Relaxed structures from a DFT study of C on Si's site near the interface of SiO2 on the polar faces of 4H-SiC (model 3)

They can include metastable forms and reference structures, such as a clean host or a free molecule. Learned potentials proposed many of the starting structures, and made any amorphous part.

A periodic cell (C92H8O62Si118, charge +2), relaxed in r2SCAN:
280
Lattice="11.0972 0 0 -0.4268 11.089 0 -0.2774 0.1456 26.3739" pbc="T T T"
C 4.131 4.507 0.602
C 3.28 7.494 0.58
C 0.041 0.057 0.731
C 8.035 0.794 0.656
C 5.034 1.533 0.683
C 1.967 2.184 0.728
C 10.135 3.016 0.712
C 7.138 3.769 0.664
C 1.162 5.225 0.73
C 6.318 6.715 0.746
C 5.513 9.653 0.662
C 9.303 5.971 0.777
C 0.338 8.178 0.773
C 8.513 8.989 0.803
C 2.421 10.422 0.818
Si 3.724 2.763 1.219
Si 9.77 1.268 1.256
Si 6.742 2.034 1.292
Si 0.726 3.505 1.32
Si 8.85 4.248 1.302
Si 5.856 4.989 1.292
Si 2.872 5.748 1.254
Si -0.102 6.461 1.35
Si 8.033 7.21 1.325
Si 5.018 7.949 1.285
Si 4.197 10.892 1.265
Si 2.03 8.662 1.358
Si 10.23 9.45 1.389
Si 7.176 10.191 1.353
Si 1.619 0.547 1.607
C 9.735 1.278 3.187
C 6.733 2.024 3.186
C 3.728 2.764 3.151
C 0.754 3.501 3.215
C 8.861 4.24 3.202
C 5.867 4.984 3.185
C 2.89 5.735 3.168
C -0.091 6.463 3.237
C 8.022 7.22 3.216
C 5.016 7.945 3.186
C 2.045 8.672 3.246
C 7.172 10.165 3.229
C 4.175 10.892 3.185
C 10.182 9.43 3.27
C 1.619 0.546 3.397
Si 6.307 0.301 3.831
Si 8.445 2.513 3.82
Si 5.444 3.259 3.802
Si 2.465 4.005 3.81
Si 10.569 4.74 3.843
Si 7.584 5.479 3.822
Si 4.591 6.219 3.815
Si 6.729 8.435 3.834
Si 3.749 9.171 3.843
Si 3.351 1.051 3.867
Si 0.314 1.796 3.89
Si 1.616 6.948 3.854
Si 9.73 7.7 3.862
Si 0.772 9.889 3.931
Si 8.884 10.656 3.858
C 6.31 0.294 5.731
C 8.447 2.514 5.726
C 5.452 3.256 5.708
C 2.47 4.001 5.72
C 10.58 4.741 5.744
C 7.588 5.477 5.726
C 4.595 6.216 5.718
C 6.728 8.428 5.736
C 3.747 9.171 5.745
C 3.337 1.045 5.76
C 0.328 1.789 5.776
C 1.618 6.953 5.752
C 9.725 7.699 5.759
C 0.769 9.902 5.81
C 8.876 10.65 5.758
Si 6.735 2.022 6.33
Si 3.751 2.774 6.348
Si 8.874 4.244 6.345
Si 5.876 4.984 6.332
Si 1.62 0.554 6.388
Si 9.721 1.287 6.372
Si 0.766 3.515 6.366
Si 2.896 5.722 6.355
Si -0.09 6.469 6.369
Si 8.015 7.202 6.356
Si 5.021 7.934 6.358
Si 2.049 8.669 6.396
Si 10.15 9.418 6.399
Si 7.164 10.149 6.358
Si 4.18 10.891 6.363
C 6.739 2.016 8.223
C 3.747 2.77 8.239
C 8.884 4.247 8.241
C 5.874 4.984 8.228
C 1.615 0.556 8.292
C 9.728 1.283 8.261
C 0.772 3.515 8.266
C 2.89 5.722 8.254
C -0.087 6.48 8.267
C 8.02 7.203 8.25
C 5.015 7.926 8.258
C 2.043 8.673 8.296
C 10.152 9.423 8.3
C 7.166 10.138 8.258
C 4.173 10.882 8.252
Si 5.021 1.526 8.836
Si 7.165 3.752 8.822
Si 11.001 0.059 8.922
Si 8.022 0.778 8.856
Si 2.053 2.285 8.898
Si 10.163 3.005 8.871
Si 4.165 4.489 8.864
Si 1.183 5.246 8.881
Si 9.306 5.983 8.871
Si 6.315 6.709 8.862
Si 3.311 7.431 8.914
Si 0.334 8.198 8.932
Si 8.452 8.915 8.914
Si 5.455 9.645 8.875
Si 2.466 10.401 8.9
C 8.026 0.761 10.745
C 5.029 1.508 10.72
C 7.167 3.752 10.696
C -0.099 0.071 10.847
C 2.064 2.301 10.826
C 10.174 3 10.775
C 4.154 4.488 10.769
C 1.164 5.261 10.782
C 9.32 5.989 10.769
C 6.32 6.708 10.752
C 3.289 7.415 10.846
C 8.464 8.905 10.839
C 5.452 9.624 10.769
C 2.463 10.411 10.802
C 0.336 8.219 10.864
Si 6.738 2.017 11.264
Si 8.885 4.251 11.294
Si 5.878 4.983 11.305
Si 1.623 0.572 11.428
Si 9.69 1.297 11.433
Si 3.802 2.769 11.415
Si 0.773 3.554 11.386
Si 2.846 5.669 11.449
Si 8.022 7.163 11.435
Si 5.013 7.893 11.401
Si 7.158 10.125 11.394
Si 4.188 10.872 11.365
Si -0.091 6.497 11.454
Si 2.047 8.704 11.477
Si 10.155 9.447 11.516
C 6.761 1.962 13.083
C 8.903 4.258 13.119
C 5.85 4.983 13.133
C 4.221 10.842 13.24
C 1.631 0.635 13.324
C 4.071 2.603 13.305
C 0.815 3.644 13.313
C 4.977 7.815 13.286
C 7.143 10.085 13.278
C 9.654 1.329 13.381
C -0.079 6.526 13.411
C 8.023 7.114 13.374
C 2.074 8.743 13.41
C 2.73 5.495 13.455
C 10.162 9.489 13.493
Si 6.332 0.306 13.784
Si 3.409 0.991 13.897
Si 0.29 1.858 13.864
Si 8.307 2.666 13.881
Si 5.705 3.314 13.912
Si 10.45 4.831 13.899
Si 7.533 5.284 13.888
Si 4.564 6.05 13.915
Si 6.705 8.316 13.875
C 1.963 4.271 14.015
Si 9.693 7.726 14.038
Si 3.845 9.141 13.967
Si 8.78 10.669 14.027
Si 1.626 7.045 14.055
Si 0.806 10.039 14.088
C 7.188 3.723 15.119
O 2.083 3.95 15.321
O 6.445 0.549 15.392
O 3.539 0.822 15.505
O 0.151 2.047 15.47
O 10.105 4.778 15.508
O 4.775 5.847 15.511
H 9.673 7.685 15.518
O 6.653 8.182 15.497
O 1.978 7.324 15.636
O 4.216 9.181 15.587
O 1.017 10.378 15.721
O 8.447 10.676 15.653
H 7.185 3.713 16.205
Si 1.155 2.874 16.409
Si 5.497 8.715 16.511
Si 7.086 11.083 16.48
Si 2.461 0.281 16.581
Si 10.511 5.038 17.059
Si 4.575 5.999 17.107
O 1.954 1.733 17.182
O 0.362 6.297 17.156
Si 1.836 6.867 17.198
O 6.274 9.914 17.28
O 7.881 1.182 17.484
O 0.344 3.762 17.46
O 3.015 5.8 17.474
O 5.049 7.511 17.493
O 5.394 4.847 17.847
O 2.652 10.625 17.845
O 9.339 5.441 18.08
O 1.851 7.862 18.46
Si 7.565 1.67 18.978
O 6.987 3.177 18.979
Si 5.679 4.089 19.25
O 10.512 7.621 19.441
Si 9.622 6.25 19.5
Si 2.547 10.55 19.468
O 6.499 0.682 19.705
O 4.434 3.16 19.689
O 8.966 1.639 19.788
Si 0.899 8.22 19.752
O 3.809 9.627 19.917
O 1.125 9.833 19.852
O 8.165 6.658 20.029
O 3.017 0.945 20.116
O 5.974 5.206 20.372
O 10.441 5.154 20.381
O 5.857 7.863 20.474
Si 3.819 2.168 20.826
Si 6.752 6.556 20.804
Si 4.762 8.925 21.031
O 1.346 7.623 21.192
Si 6.263 0.586 21.323
Si 9.035 1.695 21.4
O 5.006 1.515 21.715
O 2.898 3.031 21.821
O 5.574 10.137 21.754
O 9.386 3.19 21.856
Si 10.343 4.485 21.855
O 10.123 0.664 21.988
O 7.593 1.22 21.994
O 3.808 8.109 22.038
O 2.768 5.684 22.106
Si 2.462 7.263 22.311
O 7.083 6.428 22.385
O 0.667 4.128 22.502
Si 2.27 4.248 22.667
O 9.62 5.585 22.765
O 8.746 9.639 23.245
Si 8.239 6.02 23.433
Si 9.507 11.06 23.428
O 2.016 7.595 23.87
O -0.117 11.024 24.096
O 2.686 4.206 24.247
O 8.668 7.287 24.32
Si 8.062 8.752 24.414
O 9.043 0.834 24.458
O 7.756 4.928 24.492
O 6.456 8.628 24.517
O 5.271 4.121 24.602
O 7.158 2.44 24.651
O 3.961 9.123 24.677
O 5.962 11.116 24.653
O 4.095 6.414 24.754
Si 3.179 7.737 25.042
Si 3.922 4.833 25.108
Si 7.601 0.999 25.172
Si 6.756 3.882 25.181
Si 5.388 9.686 25.175
Si 0.82 0.395 25.544
O 1.378 1.968 25.697
O 8.547 9.452 25.784
O 1.76 10.57 25.779
H 4.763 1.661 25.957
H 9.891 3.185 25.987
H 0.834 5.364 26.004
H 6.058 6.86 26.024
H 0.058 8.334 26.049
H 9.059 6.134 26.061

A periodic cell (C92H8O62Si118, charge +2), relaxed in r2SCAN:
280
Lattice="11.0972 0 0 -0.4268 11.089 0 -0.2774 0.1456 26.3739" pbc="T T T"
C 4.132 4.513 0.596
C 3.282 7.502 0.57
C 0.04 0.061 0.727
C 8.035 0.799 0.652
C 5.035 1.54 0.677
C 1.971 2.18 0.715
C 10.136 3.019 0.708
C 7.139 3.775 0.66
C 1.165 5.228 0.722
C 6.317 6.721 0.741
C 5.514 9.659 0.657
C 9.303 5.976 0.771
C 0.338 8.183 0.766
C 8.513 8.992 0.794
C 2.424 10.435 0.807
Si 3.728 2.774 1.218
Si 2.873 5.756 1.25
Si 9.764 1.274 1.258
Si 6.744 2.042 1.289
Si 0.72 3.515 1.322
Si 8.847 4.255 1.301
Si 5.856 4.996 1.288
Si -0.105 6.466 1.347
Si 8.029 7.216 1.322
Si 5.017 7.957 1.281
Si 4.202 10.901 1.266
Si 2.028 8.664 1.355
Si 10.225 9.454 1.388
Si 7.174 10.199 1.35
Si 1.607 0.551 1.611
C 3.727 2.77 3.146
C 9.735 1.284 3.184
C 6.733 2.03 3.182
C 0.755 3.505 3.208
C 8.862 4.244 3.198
C 5.867 4.99 3.18
C 2.891 5.743 3.162
C -0.09 6.469 3.231
C 8.023 7.225 3.212
C 5.016 7.952 3.181
C 2.046 8.681 3.24
C 7.172 10.171 3.225
C 4.176 10.899 3.182
C 10.182 9.435 3.265
C 1.619 0.552 3.395
Si 6.306 0.309 3.835
Si 8.441 2.52 3.825
Si 5.444 3.267 3.804
Si 2.466 4.014 3.813
Si 10.566 4.748 3.845
Si 7.581 5.486 3.824
Si 4.591 6.228 3.817
Si 6.727 8.443 3.836
Si 3.75 9.18 3.846
Si 3.351 1.058 3.87
Si 0.31 1.803 3.895
Si 1.615 6.955 3.855
Si 9.727 7.706 3.865
Si 0.768 9.894 3.935
Si 8.88 10.662 3.862
C 6.309 0.301 5.73
C 8.444 2.52 5.725
C 5.451 3.263 5.704
C 2.469 4.008 5.715
C 10.58 4.747 5.738
C 7.588 5.483 5.721
C 4.596 6.224 5.714
C 1.618 6.96 5.746
C 6.729 8.435 5.734
C 3.747 9.18 5.743
C 3.336 1.051 5.756
C 0.326 1.795 5.773
C 9.726 7.704 5.756
C 0.767 9.907 5.806
C 8.876 10.655 5.756
Si 6.732 2.027 6.344
Si 5.877 4.99 6.338
Si 1.619 0.558 6.395
Si 9.72 1.292 6.381
Si 3.75 2.778 6.355
Si 0.766 3.521 6.373
Si 8.874 4.249 6.352
Si 2.898 5.727 6.36
Si -0.087 6.473 6.378
Si 8.017 7.207 6.364
Si 5.022 7.942 6.364
Si 2.051 8.675 6.402
Si 10.151 9.421 6.408
Si 7.164 10.155 6.369
Si 4.18 10.899 6.375
C 6.727 2.026 8.228
C 3.74 2.78 8.232
C 8.882 4.255 8.236
C 5.873 4.994 8.223
C 2.889 5.732 8.247
C 8.021 7.211 8.249
C 1.608 0.559 8.285
C 9.721 1.289 8.26
C 0.768 3.522 8.259
C -0.086 6.484 8.266
C 5.014 7.939 8.254
C 2.041 8.68 8.291
C 10.149 9.427 8.299
C 7.162 10.149 8.259
C 4.17 10.899 8.257
Si 7.166 3.757 8.837
Si 10.996 0.063 8.935
Si 8.015 0.789 8.876
Si 5.009 1.544 8.87
Si 2.049 2.286 8.903
Si 10.162 3.01 8.883
Si 4.164 4.494 8.871
Si 1.189 5.246 8.899
Si 9.31 5.986 8.885
Si 6.317 6.718 8.869
Si 3.313 7.438 8.922
Si 0.337 8.2 8.947
Si 8.451 8.922 8.928
Si 5.451 9.66 8.889
Si 2.465 10.407 8.912
C 7.168 3.763 10.699
C 6.321 6.724 10.746
C -0.114 0.073 10.844
C 8.004 0.783 10.754
C 4.989 1.553 10.754
C 2.047 2.293 10.796
C 10.168 3.002 10.77
C 4.153 4.5 10.752
C 1.177 5.255 10.787
C 9.324 5.993 10.772
C 3.295 7.429 10.833
C 8.458 8.915 10.841
C 5.442 9.653 10.772
C 2.456 10.415 10.799
C 0.337 8.218 10.864
Si 6.71 2.039 11.305
Si 8.883 4.257 11.322
Si 5.873 4.997 11.31
Si 1.607 0.572 11.437
Si 0.772 3.536 11.41
Si 5.013 7.92 11.406
Si 7.148 10.146 11.409
Si 4.169 10.908 11.389
Si 9.671 1.308 11.456
Si 3.74 2.81 11.458
Si 2.868 5.686 11.473
Si -0.08 6.489 11.479
Si 8.022 7.171 11.45
Si 2.049 8.709 11.492
Si 10.15 9.448 11.533
C 6.683 2.022 13.117
C 8.942 4.251 13.136
C 5.871 5 13.121
C 1.61 0.597 13.314
C 0.891 3.572 13.298
C 4.996 7.861 13.276
C 7.134 10.113 13.282
C 4.184 10.921 13.256
C 9.637 1.333 13.389
C 3.64 2.904 13.429
C 2.825 5.51 13.425
C -0.046 6.498 13.409
C 8.034 7.117 13.371
C 2.087 8.72 13.406
C 10.162 9.473 13.492
Si 6.311 0.348 13.797
Si 3.343 1.083 13.899
Si 0.295 1.844 13.857
Si 8.264 2.681 13.892
Si 5.597 3.345 13.923
C 2.377 3.924 13.893
Si 10.565 4.759 13.902
Si 7.55 5.276 13.896
Si 4.592 6.087 13.887
Si 6.718 8.34 13.874
Si 1.692 6.97 14.038
Si 9.718 7.697 14.042
Si 3.843 9.187 13.966
Si 8.78 10.672 14.032
Si 0.818 10.01 14.086
C 7.149 3.764 15.123
O 6.453 0.554 15.407
O 2.218 3.799 15.35
O 3.508 0.841 15.498
O 0.198 2.016 15.464
O 10.145 4.755 15.501
O 4.81 5.884 15.488
H 9.688 7.666 15.52
O 6.664 8.202 15.493
O 2.01 7.305 15.622
O 4.229 9.203 15.582
O 1.038 10.329 15.717
O 8.452 10.662 15.656
H 7.17 3.77 16.209
Si 1.258 2.846 16.369
Si 5.503 8.726 16.508
Si 7.098 11.08 16.483
Si 2.46 0.252 16.583
Si 10.58 4.988 17.043
Si 4.598 6.003 17.083
O 1.917 1.653 17.229
O 0.385 6.285 17.156
Si 1.862 6.846 17.176
O 6.281 9.917 17.289
O 0.433 3.737 17.432
O 7.907 1.177 17.485
O 3.047 5.791 17.469
O 5.062 7.518 17.487
O 5.425 4.858 17.833
O 2.699 10.583 17.825
O 9.401 5.376 18.078
O 1.879 7.847 18.441
Si 7.583 1.671 18.97
O 6.996 3.173 18.979
Si 5.69 4.092 19.231
O 10.537 7.598 19.431
Si 2.574 10.531 19.443
Si 9.657 6.218 19.473
O 6.526 0.674 19.704
O 4.446 3.161 19.677
Si 0.925 8.205 19.722
O 8.979 1.651 19.792
O 1.15 9.818 19.835
O 3.831 9.608 19.918
O 8.193 6.629 19.995
O 3.049 0.924 20.102
O 10.462 5.149 20.404
O 5.985 5.201 20.367
O 5.897 7.862 20.472
Si 3.84 2.157 20.805
Si 6.784 6.544 20.775
Si 4.789 8.912 21.023
O 1.375 7.615 21.172
Si 6.28 0.577 21.316
Si 9.041 1.702 21.398
O 5.028 1.514 21.704
O 2.92 3.012 21.816
O 5.59 10.13 21.757
O 9.383 3.193 21.878
Si 10.36 4.475 21.865
O 10.14 0.677 21.99
O 7.61 1.203 22.003
O 3.844 8.085 22.037
O 2.782 5.668 22.106
Si 2.485 7.253 22.287
O 7.128 6.42 22.361
O 0.684 4.096 22.506
Si 2.285 4.229 22.653
O 9.663 5.569 22.809
O 8.744 9.647 23.241
Si 8.265 6.02 23.424
Si 9.51 11.064 23.417
O 2.032 7.59 23.852
O -0.114 11.014 24.096
O 2.695 4.197 24.243
O 8.678 7.294 24.317
Si 8.066 8.753 24.404
O 9.059 0.831 24.469
O 7.755 4.95 24.5
O 6.459 8.631 24.519
O 7.18 2.45 24.649
O 5.276 4.113 24.604
O 3.962 9.131 24.676
O 5.968 11.124 24.652
O 4.11 6.414 24.757
Si 3.188 7.736 25.021
Si 3.927 4.831 25.095
Si 7.61 1.004 25.163
Si 6.765 3.89 25.173
Si 5.392 9.693 25.165
Si 0.81 0.395 25.539
O 1.391 1.967 25.701
O 8.55 9.453 25.78
O 1.771 10.597 25.782
H 4.766 1.668 25.952
H 9.89 3.189 25.983
H 0.836 5.365 25.997
H 6.06 6.865 26.02
H 0.055 8.338 26.041
H 9.056 6.14 26.056

A periodic cell (C92H8O62Si118, charge +2), relaxed in r2SCAN:
280
Lattice="11.0972 0 0 -0.4268 11.089 0 -0.2774 0.1456 26.3739" pbc="T T T"
C 4.12 4.501 0.583
C 3.269 7.495 0.569
C 0.03 0.049 0.736
C 8.026 0.787 0.659
C 5.027 1.53 0.68
C 1.963 2.164 0.716
C 10.128 3.008 0.714
C 7.133 3.765 0.66
C 1.155 5.215 0.724
C 6.306 6.711 0.743
C 5.505 9.648 0.663
C 9.293 5.966 0.775
C 0.328 8.173 0.77
C 8.503 8.978 0.796
C 2.418 10.428 0.812
Si 3.721 2.766 1.217
Si 2.865 5.746 1.248
Si 9.752 1.263 1.266
Si 6.737 2.033 1.292
Si 0.709 3.505 1.329
Si 8.838 4.245 1.306
Si 5.845 4.984 1.284
Si 8.018 7.205 1.327
Si 5.005 7.947 1.283
Si 4.197 10.892 1.272
Si -0.115 6.456 1.351
Si 2.017 8.653 1.362
Si 10.213 9.442 1.394
Si 7.165 10.188 1.355
Si 1.594 0.54 1.62
C 3.72 2.76 3.147
C 9.727 1.274 3.191
C 6.725 2.02 3.187
C 0.748 3.494 3.213
C 8.855 4.234 3.202
C 5.858 4.98 3.18
C 2.884 5.733 3.163
C -0.098 6.459 3.235
C 8.014 7.215 3.216
C 5.008 7.942 3.185
C 2.038 8.672 3.245
C 7.164 10.161 3.231
C 4.168 10.89 3.188
C 10.173 9.425 3.271
C 1.611 0.542 3.402
Si 6.299 0.3 3.842
Si 8.433 2.51 3.831
Si 5.436 3.258 3.808
Si 2.459 4.005 3.817
Si 7.572 5.476 3.828
Si 4.583 6.218 3.82
Si 6.718 8.433 3.842
Si 3.344 1.049 3.875
Si 0.301 1.793 3.903
Si 10.558 4.739 3.85
Si 1.608 6.945 3.859
Si 9.718 7.696 3.87
Si 3.743 9.171 3.852
Si 0.76 9.884 3.942
Si 8.871 10.652 3.87
C 6.301 0.293 5.738
C 8.437 2.511 5.731
C 5.444 3.255 5.709
C 2.463 3.999 5.72
C 10.574 4.738 5.743
C 7.582 5.474 5.725
C 4.59 6.216 5.719
C 6.722 8.427 5.738
C 3.74 9.173 5.749
C 3.329 1.043 5.762
C 0.32 1.785 5.78
C 1.612 6.952 5.751
C 9.719 7.694 5.76
C 0.759 9.898 5.812
C 8.868 10.646 5.764
Si 5.872 4.982 6.343
Si 1.613 0.547 6.403
Si 9.713 1.283 6.389
Si 6.724 2.02 6.352
Si 3.744 2.769 6.361
Si 0.76 3.512 6.377
Si 8.867 4.24 6.357
Si 2.892 5.72 6.364
Si -0.093 6.465 6.383
Si 8.01 7.199 6.368
Si 5.017 7.936 6.37
Si 2.044 8.668 6.408
Si 10.144 9.412 6.415
Si 7.156 10.147 6.377
Si 4.172 10.892 6.384
C 6.72 2.02 8.237
C 3.735 2.77 8.242
C 8.878 4.246 8.242
C 5.872 4.986 8.229
C 1.605 0.548 8.295
C 9.716 1.282 8.268
C 0.764 3.511 8.264
C 2.885 5.724 8.253
C -0.091 6.476 8.272
C 8.015 7.203 8.252
C 5.011 7.936 8.261
C 2.035 8.674 8.297
C 10.143 9.418 8.304
C 7.154 10.143 8.267
C 4.161 10.892 8.27
Si 7.165 3.751 8.847
Si 10.99 0.053 8.94
Si 8.008 0.783 8.881
Si 5.005 1.534 8.879
Si 2.041 2.274 8.905
Si 10.158 3.004 8.888
Si 4.165 4.487 8.867
Si 1.181 5.237 8.897
Si 9.302 5.978 8.889
Si 6.312 6.714 8.873
Si 3.31 7.436 8.918
Si 8.443 8.916 8.932
Si 5.442 9.659 8.903
Si 2.459 10.396 8.931
Si 0.332 8.194 8.952
C 7.176 3.756 10.713
C 6.317 6.721 10.748
C 10.978 0.063 10.845
C 7.998 0.781 10.755
C 4.987 1.541 10.772
C 2.043 2.278 10.807
C 10.17 2.997 10.781
C 4.159 4.491 10.754
C 1.176 5.242 10.792
C 9.318 5.984 10.774
C 3.297 7.43 10.831
C 8.448 8.91 10.842
C 5.429 9.659 10.792
C 2.449 10.397 10.828
C 0.333 8.207 10.87
Si 6.714 2.033 11.316
Si 8.895 4.252 11.347
Si 5.886 4.992 11.31
Si 3.741 2.795 11.421
Si 0.774 3.522 11.405
Si 2.876 5.692 11.412
Si 5.017 7.922 11.41
Si 7.144 10.147 11.414
Si 4.152 10.904 11.436
Si 1.596 0.551 11.454
Si 9.67 1.298 11.454
Si -0.09 6.479 11.474
Si 8.021 7.166 11.451
Si 2.044 8.683 11.519
Si 10.142 9.438 11.532
C 6.68 2.025 13.129
C 5.895 5.001 13.121
C 8.982 4.248 13.171
C 1.591 0.566 13.328
C 4.997 7.868 13.278
C 7.126 10.126 13.282
C 4.145 10.943 13.326
C 9.643 1.338 13.363
C 3.601 2.95 13.445
C 0.981 3.588 13.353
C 2.841 5.476 13.393
C -0.062 6.488 13.38
C 8.032 7.118 13.37
C 2.469 3.991 13.548
C 2.086 8.659 13.454
C 10.149 9.46 13.481
Si 6.298 0.353 13.818
Si 0.311 1.822 13.898
Si 8.283 2.67 13.894
Si 5.624 3.361 13.932
Si 7.578 5.279 13.903
Si 4.626 6.093 13.873
Si 6.726 8.352 13.867
Si 3.268 1.105 13.974
Si 10.608 4.774 13.958
Si 9.715 7.689 14.036
Si 3.836 9.173 14.005
Si 8.783 10.681 14.024
Si 1.636 6.904 14.062
Si 0.802 9.958 14.088
C 7.17 3.766 15.131
O 6.441 0.566 15.424
O 0.041 1.855 15.473
O 4.805 5.919 15.476
H 9.709 7.651 15.515
O 6.695 8.24 15.482
O 3.276 0.941 15.591
O 10.248 4.856 15.554
O 4.228 9.147 15.618
O 8.452 10.679 15.644
O 1.739 7.011 15.691
O 1.018 10.177 15.714
O 1.878 3.606 16.128
H 7.194 3.772 16.216
Si 5.547 8.734 16.524
Si 7.111 11.102 16.486
Si 2.309 0.151 16.648
Si 0.846 2.562 16.724
Si 4.718 6.013 17.092
Si 10.474 4.805 17.173
Si 1.846 6.604 17.274
O 6.306 9.939 17.297
O 1.417 1.229 17.465
O 7.926 1.204 17.474
O 5.219 7.506 17.509
O 10.746 3.271 17.603
O 3.213 5.829 17.567
O 0.633 5.666 17.65
O 5.572 4.843 17.776
O 2.766 10.54 17.791
O 9.291 5.567 17.993
O 1.785 7.806 18.36
Si 7.636 1.672 18.974
O 7.083 3.186 19.028
Si 5.756 4.094 19.2
Si 9.608 6.298 19.431
O 10.497 7.669 19.419
Si 2.611 10.528 19.408
O 4.5 3.159 19.609
O 6.561 0.683 19.696
Si 0.914 8.207 19.68
O 9.029 1.596 19.791
O 1.192 9.811 19.802
O 3.864 9.611 19.896
O 8.17 6.706 20.024
O 3.097 0.929 20.06
O 5.984 5.218 20.338
O 10.387 5.179 20.333
O 5.873 7.867 20.529
Si 3.877 2.177 20.747
Si 6.769 6.553 20.791
Si 4.784 8.944 21.042
O 1.368 7.601 21.133
Si 6.302 0.603 21.306
Si 9.075 1.694 21.393
O 5.056 1.557 21.677
O 2.947 3.052 21.738
O 9.428 3.19 21.846
Si 10.362 4.504 21.795
O 5.589 10.165 21.766
O 10.157 0.667 22.012
O 7.634 1.219 22.001
O 2.834 5.707 22.09
O 3.804 8.163 22.059
Si 2.472 7.279 22.266
O 0.712 4.162 22.405
O 7.106 6.375 22.377
Si 2.312 4.259 22.587
O 9.666 5.569 22.778
O 8.723 9.637 23.247
Si 8.271 5.994 23.415
Si 9.499 11.048 23.427
O 2.01 7.59 23.842
O -0.128 10.979 24.115
O 2.706 4.191 24.189
O 8.666 7.273 24.314
Si 8.051 8.731 24.404
O 9.054 0.821 24.482
O 7.795 4.912 24.5
O 6.444 8.611 24.527
O 5.288 4.136 24.597
O 7.152 2.429 24.657
O 3.945 9.129 24.687
O 5.965 11.105 24.658
O 4.091 6.415 24.757
Si 3.166 7.733 25.011
Si 3.918 4.827 25.071
Si 7.602 0.99 25.167
Si 6.769 3.883 25.169
Si 5.381 9.678 25.168
Si 0.796 0.38 25.547
O 1.383 1.954 25.708
O 8.539 9.43 25.782
O 1.768 10.597 25.792
H 4.761 1.656 25.954
H 9.881 3.177 25.988
H 0.824 5.351 25.999
H 6.049 6.857 26.021
H 0.044 8.329 26.046
H 9.044 6.131 26.059
